Calculated properties

Ba2O4Y (space group I4/mmm), constrained to the Ba2InO4 lattice | HSEsol | calculated band gap: 0.00 eV
Cl6FrRu (space group R-3) | PBEsol+SOC (remark: not the ground state) | calculated band gap: 0.28 eV